Computed values

r2SCAN+U fit to orders gives manganese dioxide (space group Pnnm, No. 58) (transition: Néel) a Weiss constant from a fit to ordered spin states of 27 K, a spin-wave bandwidth (total-energy mapping method) of 40 meV and a magnon velocity vm by energy-mapping analysis of 4.0 km/s. As measured, MnO2 (phase not stated) has a Curie-Weiss temperature of -480 K.
r2SCAN+U fit to orders predicts that Ba2NiO6Po (space group Fm-3m, No. 225) (transition: Néel) has a Weiss constant from a fit to ordered spin states of -446 K, a spin-wave bandwidth (total-energy mapping method) of 89 meV and a magnon velocity vm by energy-mapping analysis of 55.7 km/s.
r2SCAN+U fit to orders predicts that K2MnO7P2 (space group P1, No. 1) (transition: Néel) has a Weiss constant from a fit to ordered spin states of -12 K.
r2SCAN+U fit to orders gives BrCl4Cs2Mn (space group P4/mmm, No. 123) (transition: Néel) a Weiss constant from a fit to ordered spin states of -215 K, a spin-wave bandwidth (total-energy mapping method) of 28 meV and a magnon velocity vm by energy-mapping analysis of 22.4 km/s.
r2SCAN+U fit to orders gives BaCo2O4 (space group Ima2, No. 46) (transition: Néel) a Weiss constant from a fit to ordered spin states of -1093 K, a spin-wave bandwidth (total-energy mapping method) of 136 meV and a magnon velocity vm by energy-mapping analysis of 33.6 km/s.
r2SCAN+rVV10 fit to orders gives FLiO2V2 (space group I4/mmm, No. 139) (transition: Néel) a Weiss constant from a fit to ordered spin states of -2879 K.
r2SCAN+U+rVV10 fit to orders predicts that Be2MnI6 (space group Ibam) (transition: Néel) has a Weiss constant from a fit to ordered spin states of -438 K, a spin-wave bandwidth (total-energy mapping method) of 45 meV and a magnon velocity vm by energy-mapping analysis of 21.3 km/s.
r2SCAN+U+rVV10 fit to orders predicts that F23Mn12 (space group Imm2, No. 44) (transition: Curie) has a Weiss constant from a fit to ordered spin states of -23 K.
r2SCAN+U fit to orders gives FeNiO5P (space group Pnma, No. 62) a Weiss constant from a fit to ordered spin states of -368 K and a MFA antiferromagnetic transition temperature T_N by energy-mapping analysis of 351 K.
r2SCAN+U fit to orders gives LaMoO3 (space group R-3c, No. 167) (transition: Néel) a Weiss constant from a fit to ordered spin states of -428 K, a spin-wave bandwidth (total-energy mapping method) of 72 meV and a magnon velocity vm by energy-mapping analysis of 25.6 km/s.
r2SCAN fit to orders gives Tl2MnFe2S5 (space group Imm2) (transition: Néel) a Weiss constant from a fit to ordered spin states of -1769 K.
r2SCAN+U fit to orders gives F6FePdTl2 (space group P4/mmm, No. 123) a Weiss constant from a fit to ordered spin states of -304 K and a MFA antiferromagnetic transition temperature T_N by energy-mapping analysis of 1023 K.
r2SCAN+U fit to orders predicts that tetragonal BiCoO3 (space group P4mm) (transition: Néel) has a Weiss constant from a fit to ordered spin states of -651 K, a spin-wave bandwidth (total-energy mapping method) of 72 meV and a magnon velocity vm by energy-mapping analysis of 28.5 km/s.
r2SCAN+rVV10 fit to orders predicts that Cl6KNi2Tl (space group Fm-3m, No. 225) (transition: Néel) has a Weiss constant from a fit to ordered spin states of -1063 K, a spin-wave bandwidth (total-energy mapping method) of 219 meV and a magnon velocity vm by energy-mapping analysis of 90.9 km/s.
PBE+U fit to orders predicts that Cl6MnNiTl2 (space group P4/mmm, No. 123) (transition: Néel) has a Weiss constant from a fit to ordered spin states of -170 K, a spin-wave bandwidth (total-energy mapping method) of 66 meV and a magnon velocity vm by energy-mapping analysis of 8.1 km/s.
r2SCAN+U+rVV10 fit to orders predicts that Fe3VO6 (space group Pna21) (transition: Curie) has a Weiss constant from a fit to ordered spin states of -1142 K.
r2SCAN+U fit to orders predicts that CrTi2O6 (space group C2/m) (transition: Curie) has a Weiss constant from a fit to ordered spin states of 177 K, a spin-wave bandwidth (total-energy mapping method) of 90 meV and a spin-wave stiffness D from energy mapping of 82 meV Å².
r2SCAN+U fit to orders gives GeMnO4 (space group I4_1md, No. 109) (transition: Néel) a Weiss constant from a fit to ordered spin states of -69 K.
r2SCAN+U fit to orders predicts that CrF2 (space group I4/mcm) (transition: Néel) has a Weiss constant from a fit to ordered spin states of -853 K, a spin-wave bandwidth (total-energy mapping method) of 93 meV and a magnon velocity vm by energy-mapping analysis of 39.7 km/s.
r2SCAN fit to orders gives BaF6Ni2 (space group Fm-3m, No. 225) (transition: Néel) a Weiss constant from a fit to ordered spin states of -484 K, a spin-wave bandwidth (total-energy mapping method) of 114 meV and a magnon velocity vm by energy-mapping analysis of 39.5 km/s.
r2SCAN fit to orders gives MnCrO3 (space group P-1) (transition: Néel) a Weiss constant from a fit to ordered spin states of -306 K, a spin-wave bandwidth (total-energy mapping method) of 62 meV and a magnon velocity vm by energy-mapping analysis of 13.8 km/s. Experiment gives MnCrO3 (ilmenite type, triclinic) a Curie-Weiss temperature of -380 K (fit above 130 K, Curie-Weiss fit).
r2SCAN+rVV10 fit to orders predicts that Br7Cr3Te (space group P3m1, No. 156) (transition: Curie) has a Weiss constant from a fit to ordered spin states of 231 K.
r2SCAN+U fit to orders gives barium monoferrite (space group P-62c, No. 190) (transition: Néel) a Weiss constant from a fit to ordered spin states of -1456 K, a spin-wave bandwidth (total-energy mapping method) of 145 meV and a magnon velocity vm by energy-mapping analysis of 46.7 km/s.
r2SCAN+U fit to orders gives F4MnNi (space group P2/c, No. 13) (transition: Curie) a Weiss constant from a fit to ordered spin states of -69 K, a spin-wave bandwidth (total-energy mapping method) of 26 meV and a spin-wave stiffness D from energy mapping of 75 meV Å².